First-principles data

r²SCAN gives a Zn atom (neighbours O at 1.91, 1.97, 1.98 and 2.02 Å; nearest metal Zn at 2.98 Å; 3.57 Å from the defect) at an O vacancy holding one H (charge 0; as H on metal; the missing O was bonded to 2 Ga and 2 Zn; nearest metals Zn at 1.7 Å, Zn at 2.0 Å, Ga at 2.2 Å, Ga at 2.4 Å and Zn at 3.4 Å) in amorphous InGaZnO4 (remark: a learned potential made the glass; this form is never the stable one in HSE06) an atomic s spin population ρ_s in the PAW sphere of 0.003 electrons, a p-orbital spin population in the atom's PAW sphere of 0.004 electrons and a local d spin magnetization in the PAW sphere of 0.003 electrons.
LAK on r2SCAN geometries predicts that a Ga atom (neighbours O at 1.78, 1.86, 1.89 and 1.95 Å; nearest metal Zn at 3.11 Å; 4.55 Å from the defect) at an O vacancy (charge +1; the missing O was bonded to 3 Ga; nearest metals Ga at 1.5 Å, Ga at 1.7 Å, Ga at 3.0 Å, Ga at 3.2 Å and Ga at 3.6 Å) in amorphous Ga-Zn oxide (Ga:Zn = 5:1) (remark: a learned potential made the glass; this form is never the stable one in HSE06) has an atomic s spin population ρ_s in the PAW sphere of 0.001 electrons, a p-orbital spin population in the atom's PAW sphere of 0.002 electrons and a local d spin magnetization in the PAW sphere of 0.001 electrons.
LAK on r2SCAN geometries gives a Zn atom (neighbours O at 1.95, 1.97, 2.00 and 2.12 Å; nearest metal Zn at 2.82 Å; 4.72 Å from the defect) at an O vacancy holding one H (charge 0; as H on metal; the missing O was bonded to 1 In, 2 Ga and 1 Zn; nearest metals Zn at 1.7 Å, Ga at 1.9 Å, Ga at 2.3 Å, In at 2.7 Å and Ga at 3.2 Å) in amorphous In-Ga-Zn oxide (In:Ga:Zn = 1:3:6) (remark: a learned potential made the glass; it may ionize in a larger cell; this form is never the stable one in HSE06) an atomic s spin population ρ_s in the PAW sphere of 0.007 electrons, a p-orbital spin population in the atom's PAW sphere of 0.012 electrons and a local d spin magnetization in the PAW sphere of 0.015 electrons.
HSE06 on r2SCAN geometries predicts that an O atom (neighbours Ga at 1.89 Å (which has 3 O), Zn at 1.99 Å (4 O), Zn at 2.03 Å (5 O), Zn at 2.22 Å (4 O); 3.15 Å from the defect) at an O vacancy (charge +1; the missing O was bonded to 2 Ga and 1 Zn; nearest metals Zn at 1.4 Å, Ga at 2.1 Å, Ga at 2.5 Å, Ga at 2.7 Å and Ga at 3.3 Å) in amorphous Ga-Zn oxide (Ga:Zn = 1:2) (remark: a learned potential made the glass; this form is never the stable one in HSE06) has an atomic s spin population ρ_s in the PAW sphere of 0.006 electrons and a p-orbital spin population in the atom's PAW sphere of 0.073 electrons.